## hydroxylated hexagonal La2O3(0001) (10.0 OH/nm²), Mo atom (bonded to 6 F, and to O of the surface) of intact adsorbed MoF6, coverage 0.83 × 10¹⁴ cm⁻²
r2SCAN ΔSCF on r2SCAN+rVV10 geometries results
remark: its lab check passed, but had no case like this; one of several forms of this termination; the surface is metastable, as it has a lower form; its calibration, in a metal, may not carry over; a bond of the surface opens; a little less sure, as it converged slowly; less sure for a transition metal in a compound
Mo 3d5/2 core-level binding energy (CLBE, from the surface's pre-adsorption vacuum level, aligned to one measured peak): 237.50 eV

## Mo(110), with half a layer of O in threefold hollows (2×1), Mo atom (bonded to O and 4 Cl, and to O of the surface) of intact adsorbed MoOCl4, coverage 0.89 per nm²
PBEsol ΔSCF on r2SCAN+rVV10 geometries results
remark: its lab check passed, but had no case like this; partly dissociated, with a bond stretched by over 18%; at best metastable, as a reacted form is lower; about the mean of a spin-split line; less sure for a transition metal in a compound
Mo 3d5/2 binding energy (referenced to the Fermi level, calibrated to one measured line): 228.82 eV
ΔEB(Mo 3d5/2) relative to the substrate line: 0.92 eV